DFT results

| formula | case | functional | remark | result |
|---|---|---|---|---|
| a free-standing (101) film of 8 cation layers cut from polar orthorhombic (Pca21) Hf0.5Zr0.5O2 | polar axis c, Hf and Zr in alternate planes, with 3 H2O taken up on each face per 37 Å² cell | r2SCAN+rVV10 | not checked against measurements; it may have no barrier to the lower form; only metastable | polar displacement ratio u$_{mid}$/u$_{bulk}$ (mid-film component along u$_{bulk}$) 63 %; magnitude of the in-plane cation–anion polar displacement at the film center 0.184 Å; polar cation shift u$_{⊥}$ w.r.t. anions (film center, toward the + face) 0.071 Å |
| free-standing (001) slab of polar orthorhombic (Pca21) HfO$_{2}$ with 6 cation layers | polar along c, added OH⁻/H⁺ ion pairs at 1 per 26 Å² cell, anion on the positive face and cation on the negative | r2SCAN+rVV10 | not checked against measurements | polar displacement ratio u$_{mid}$/u$_{bulk}$ (mid-film component along u$_{bulk}$) 109 %; magnitude of the in-plane cation–anion polar displacement at the film center 0.006 Å; polar cation shift u$_{⊥}$ w.r.t. anions (film center, toward the + face) 0.314 Å |
| free-standing (110) slab of polar orthorhombic (Pca21) ZrO$_{2}$ with 8 cation layers | top and bottom surfaces each with 1 NH replacing oxygen per 37 Å² cell, polar direction c | r2SCAN+rVV10 | not checked against measurements | polar displacement ratio u$_{mid}$/u$_{bulk}$ (mid-film component along u$_{bulk}$) 97 %; magnitude of the in-plane cation–anion polar displacement at the film center 0.280 Å; mid-film cation–anion polar displacement (out-of-plane magnitude) 0.000 Å |